Q: What does DFT-LDA give for wurtzite-structure AlN containing 8.33 at.% calcium and 8.33 at.% silicon relative to total cations ((0001) thin film under +3% biaxial strain, one quasirandom Al40Ca4Si4N48 supercell, monodomain state) (remark: not checked against measurements)?
A: The piezoelectric tensor component e33 is 2.31 C/m², the piezoelectric tensor component e31 is -0.47 C/m², the piezoelectric tensor component e15 is -0.20 C/m² and the effective piezoelectric stress coefficient e31,f of a clamped film is -1.54 C/m².

Q: What does r²SCAN give for a single Si vacancy at the Si-terminated RuSi(210) surface (CsCl type) (lowest-energy termination, no surface reconstruction) (remark: not checked against measurements; this ideal face wouldn't be stable in equilibrium)?
A: The Vineyard prefactor for hopping along [001] is 9.8 THz and the imaginary frequency of the transition state for diffusion along [001] (absolute value) is 2.7 THz.

Q: What does transition-state theory on RPBE with r2SCAN+rVV10's prefactor give for an isolated Ir adatom on Mo(110) under 1.5% biaxial tensile strain (remark: not checked against measurements)?
A: The single-path hopping rate in the most favourable direction at 25 °C is 1.2 s⁻¹, the single-path hopping rate in the most favourable direction at 100 °C is 310 s⁻¹, the single-path hopping rate in the most favourable direction at 250 °C is 170000 s⁻¹ and the single-path hopping rate in the most favourable direction at 400 °C is 5.6e+06 s⁻¹.

Task: estimate the harmonic transition-state theory on RPBE//rev-vdW-DF2 result for the reaction HCl* → Cl* + H* on Ir(111) precovered with 5.8 O per nm² (1.03 nm² cell).
Answer: log10 of the site-normalized backward rate constant in s⁻¹ at unit coverages, 300 °C 6.7

Q: What does ωB97M-V/SMD//B3LYP-D4 give for the third transition state in the aqueous oxidation of the Ge-H bond of GeF3-H by H2O2 (3 further explicit waters, etchant at 1 mol/L, multistep oxidation; at this point: H-O forms, Ge-H breaks and O-O breaks) (remark: probably too high, as this functional overestimates saddles with a long O-O bond)?
A: The Wiberg bond order between the central Ge and the leaving H is 0.56, the intrinsic atomic orbital partial charge on the central germanium atom is 1.65 e and the partial charge on the leaving hydrogen from intrinsic atomic orbital analysis is -0.06 e.

Task: estimate the r2SCAN-D4//ωB97X-D3(BJ) result for gas-phase negative ion formation via e⁻ + InFCl2 → InFCl + Cl⁻ (remark: not checked against measurements).
Answer: 0 K thermochemical threshold energy 0.00 eV

Task: estimate the B2GP-PLYP-D3(BJ)//ωB97X-D3(BJ) result for cleavage of the Au(N2)–Cl bond in gas-phase AuCl(N2) (remark: not checked against measurements; a ligand is only loosely held, with no true bond).
Answer: bond cleavage energy at 0 K 4.08 eV

Q: What does r2SCAN+rVV10 give for a vacuum-separated HfO2 (010) slab containing 6 cation planes and constructed from the non-centrosymmetric orthorhombic structure (space group Pca2_1) (top and bottom surfaces each losing 1 O per 26 Å² cell and gaining 2 Cl per O lost, polar direction c) (remark: not checked against measurements)?
A: The average surface M–Cl_2c bond length is 2.60 Å, the average net atomic charge (Bader) of surface chlorine with 2 cation neighbors is -0.64 e, the average surface M–O_2c bond length is 1.91 Å, the average net atomic charge (Bader) of surface oxygen with 2 cation neighbors is -1.15 e, the average surface M–O_4c bond length is 2.17 Å and the average net atomic charge (Bader) of surface oxygen with 4 cation neighbors is -1.35 e.

Task: estimate the GGA-PBEsol result for wurtzite ZnO alloyed with Be at 25% of the cation sites ((0001) film, 0% biaxial strain, one Zn36Be12O48 SQS) (remark: not checked against measurements).
Answer: cell parameter a 3.092 Å and c 4.992 Å

Q: What does r2SCAN+rVV10 give for Hf0.5Zr0.5O2:(Y,Ta) in the polar Pca2₁ phase, on 6.25% and 6.25% of cation sites respectively (zero stress, single Hf14Zr14Y2Ta2O64 SQS, lowest-energy unconstrained switching path found, 32 f.u. reversed) (remark: not checked against measurements)?
A: The switching barrier Eb is 46.9 meV per formula unit.

Task: estimate the r2SCAN+rVV10 result for non-polar orthorhombic (Pbcn) HfO2 with Al on 12.5% of the cation sites and compensating vacancies on 3.12% of the O sites, with the dopants filling adjacent cation planes in turn, normal to the polar phase's c axis (stress-free, Hf28Al4O62 cell).
Answer: cell volume normalized per cation site 35.14 Å3

Task: estimate the r²SCAN result for Sn-substituted InP (F-43m, In-site dopant fraction 6.25%, dopant concentration 1.2×10²¹ cm⁻³) (periodically repeated neutral impurity, at the pure host's r2SCAN+rVV10 lattice constants, SOC not included) (remark: not checked against measurements).
Answer: ΔE_VBM (doped minus undoped, host cores aligned) -0.061 eV, valence-band-edge spectral weight after doping 99 %, tin character of the valence band edge 1.0 %, dopant-induced CB edge shift (host-core reference) -0.177 eV, spectral weight retained by the conduction band edge 93 % and tin character of the conduction band edge 5.8 %

Task: estimate the ωB97M-V//PBE0-D3(BJ) result for gaseous CrO2.
Answer: spin multiplicity 2S+1 of the electronic ground state 3

Task: estimate the HSE06 on r2SCAN geometries (VASP) result for Ga-site B at the (111) ESF in GaAs (space group No. 216) (charge state 0) (remark: not checked against measurements).
Answer: segregation energy at the site closest to the fault plane (negative = bound) -0.002 eV and E_seg at the most stable site near the fault, negative for binding -0.008 eV

Task: estimate the RPBE on rescaled r2SCAN geometries result for a single F atom inserted into amorphous Ta2N (energetically preferred site at half saturation, equilibrated with an ideal F2 gas reservoir, averaged over cells) (remark: not checked against measurements; a cell of the glass isn't fully settled; a most stable site has a host atom moved to another place, and a lower one may have been missed; a learned potential made the glass).
Answer: lg(p_gas/bar) at 25 °C -100.7, lg(p_gas/bar) at 100 °C -78.7 and lg(p_gas/bar) at 400 °C -39.9

Task: estimate the RPBE ΔSCF on r2SCAN+rVV10 geometries result for a surface Ti atom (bonded to 5 N, and to 2 C of the adsorbate; 0.1 Å below the adsorbate-free surface's top heavy atom) beside intact adsorbed thiophene on clean TiN(100) slab (θ = 0.86 nm⁻²) (remark: its lab check passed, but had no case like this).
Answer: Ti 2p3/2 binding energy shift relative to the substrate peak 0.12 eV

Task: estimate the one-shot HSE06 on r2SCAN+rVV10 orbitals and geometries result for a free-standing (001) film of 6 cation layers cut from brookite (Pbca) TiO2 (indexed on a 9.2 × 5.4 × 5.1 Å cell, with 2 HF taken up on each face per 50 Å² cell) (remark: this method missed its lab check; sensitive to the arrangement of H; the k-mesh can miss a band edge).
Answer: bulk-referenced ionization potential (average of the two surfaces) 8.69 eV

Task: estimate the HISS result for an interstitial O2 molecule in amorphous Ga2O3 (Fermi level at the conduction band minimum, against O2 gas) (remark: a learned potential made the glass; not checked against measurements, and a related check on crystals missed; without dispersion).
Answer: std. dev. of E_form over sites bordering voids at charge 0 0.51 eV, std. dev. of E_form over sites bordering voids at charge -1 0.56 eV and std. dev. of E_form over sites bordering voids at charge -2 0.36 eV

Q: What does B2GP-PLYP-D3(BJ)//ωB97X-D3(BJ) give for the gas-phase dissociative ionization e⁻ + IrBr4 → IrBr3 + Br⁺ + 2 e⁻ (remark: not checked against measurements; a ground state's spin is unsure)?
A: The 0 K thermochemical threshold energy is 13.70 eV.

Q: What does HSE06//r2SCAN+rVV10 give for the removal of one surface atom as SiF2(g) on Si(100)-(2×1), with one H on each dimer atom, after adsorbing 2.5 HF per nm² (1.18 nm² cell) (remark: not checked against measurements; a rebuilt layer, which a real surface needn't reach; an upper bound)?
A: The lowest-energy removal cost among the sites examined, any ligands taken off the surface is 1.74 eV.

Q: What does transition-state theory on rev-vdW-DF2//r2SCAN+rVV10 give for Hf(NO3)4 adsorbed on a full inhibitor layer of bis(dimethylamino)dimethylsilane (bound by SiMe2(NMe2)2 + H* → SiC4H12N* + C2H7N; 2.1 per nm²) on a-SiO2 with a surface OH coverage of 4.1 per nm² (A = 1.45 nm², P = 10 Pa) (remark: not checked against measurements; one patch of a glass that a learned potential made; the slab has a lower form; with estimated vibrations)?
A: The log10(equilibrium coverage) of the molecularly adsorbed species at 250 °C, as a fraction of sites and with reactions neglected is -10.4.

Q: What does HSE give for the V_Zn–Al_Zn pair in B4 ZnO (charge +1, spin 1, about Cs symmetry, nucleus: Zn with 4 O at 1.93 to 2.01 Å, 2.01 Å from the atom with the most spin, mean of 2 alike) (remark: the isotropic part lacks core polarization)?
A: The ⁶⁷Zn Fermi contact parameter a is -8.94 MHz and the Zn-67 anisotropic HFCC A_dip (A∥ = A_iso + 2A_dip) is 1.08 MHz.

Q: What does GGA-PBEsol give for the step (edge ∥ [011]) on the (100) surface (Al termination) of RuAl (space group No. 221) (unreconstructed, one layer high, from the vicinal (3 -1 1) surface with terraces 6.3 Å wide, third lowest-energy edge termination in PBEsol at midway chemical potentials, whose least coordinated atom is Al with 7 neighbours, with 1 fewer Al atom per period than the crystal and its terraces would have, for the Al atom with 7 neighbours within 3.09 Å)?
A: The outward displacement from the bulk position normal to the vicinal surface is -0.16 Å and the average bond length change relative to bulk is -2.8 %.

Q: What does RPBE on rescaled r2SCAN geometries give for a free-standing 1.12 nm thick (10-10) film of MoP (space group P-6m2) (8 atomic layers, unlike faces with the top one P-terminated, with 9.7 Cl atoms/nm² adsorbed in an ordered layer on the top face, 300 K, current along [1-210]) (remark: not checked against measurements; the adsorbed atoms are so close that they probably repel and overlap)?
A: The ballistic conductance per unit width at E − EF = -0.2 eV is 8.42 G₀/nm, the ballistic conductance per unit width at E − EF = -0.1 eV is 7.97 G₀/nm, the ballistic conductance per unit width at E − EF = +0.1 eV is 7.85 G₀/nm and the ballistic conductance per unit width at E − EF = +0.2 eV is 8.00 G₀/nm.

Task: estimate the GGA-PBEsol result for Ti-alloyed polar Pca2₁ HfO2 with Ti on 25% of cation sites (mechanically free, single Hf24Ti8O64 SQS, monodomain, long axis as 1, polarization as 3, sign of P taken from the fluorite reference) (remark: not checked against measurements).
Answer: piezoelectric tensor component e33 -1.86 C/m², piezoelectric tensor component e31 -3.78 C/m², piezoelectric tensor component e32 -2.43 C/m², piezoelectric tensor component e15 -0.82 C/m² and piezoelectric tensor component e24 0.86 C/m²

Task: estimate the r²SCAN result for Mn_Al at the Σ3 (112)[1-10] STGB in CsCl-type NiAl (substitutional at the most compressed Al site, one solute per 0.80 nm²) (remark: not checked against measurements).
Answer: segregation energy relative to a substitutional site in bulk NiAl (negative = favorable segregation) 0.00 eV

Task: estimate the r2SCAN+rVV10 result for P6_3mc GaN (relaxed lattice, no epitaxial constraint).
Answer: clamped static relative permittivity perpendicular to the c axis 9.54 and c-axis static dielectric constant, strain-clamped 10.54

Task: estimate the r2SCAN + T-matrix and Boltzmann transport result for a H_i center in c-BN (charge state -1, free-carrier scattering neglected) (remark: this method missed its lab check on dopants that give free carriers; the defect's scattering is probably a little low).
Answer: kL (300 K, defect conc. 1e17 cm⁻³) 813 W m-1 K-1, phononic thermal conductivity at 300 K with 1 × 10¹⁸ defects per cubic centimeter 799 W m-1 K-1, lattice thermal conductivity κl (300 K, 1e19 defects/cm³) 699 W m-1 K-1, lattice thermal conductivity κL (300 K, 1e20 defects/cm³) 424 W m-1 K-1 and κ_lat(300 K) at a defect concentration of 1×10²¹ cm⁻³ 193 W m-1 K-1

Q: What does r²SCAN give for N bound to a monovacancy in Ti (space group No. 194) (relative to the vacancy-free host, N adjacent to 6 Ti, NH3 as N source and H2 as by-product) (remark: not checked against measurements; a site further from the vacancy may bind it more)?
A: The energy of solution ΔE_sol (ZPE not included) is -0.78 eV and the dissolution energy including zero-point vibrational energy is -1.20 eV.

Q: What does rev-vdW-DF2 give for PH2* on the Mo/N-terminated β-Mo2N(001) surface (remark: some starts fell apart, so it may be short-lived)?
A: The shortest P-Mo distance (adsorbate P, surface Mo) is 2.50 Å and the phosphorus–hydrogen bond length in the adsorbate is 1.43 Å.

Task: estimate the r2SCAN+rVV10//rev-vdW-DF2 result for the reaction Al(CH3CH(CH2)CH3)2I* → Al(CH3CH(CH2)CH3)2* + I* on Al-terminated Al3Ti(110) (remark: the same calculation in rev-vdW-DF2 missed its lab check; no saddle, as the path falls straight to the products; further bonds break past the saddle; the top lies below the separated reactants or products).
Answer: peak energy of the proposed reaction pathway with respect to the adsorbed reactant -0.07 eV and apparent activation energy along the proposed path, relative to the reactant in the gas phase -1.66 eV

Task: estimate the optB86b-vdW on r2SCAN geometries result for an Ag_Si center in TiSi2 (space group No. 70) (rich conditions defined by equilibrium with the elemental solids or by vacancy formation energies falling to zero, other intermetallic or compound phases disregarded) (remark: not checked against measurements).
Answer: Ag impurity formation energy in the Ti-rich limit, referenced to bulk Ag 1.41 eV and Ag impurity formation energy in the Si-rich limit, referenced to bulk Ag 2.23 eV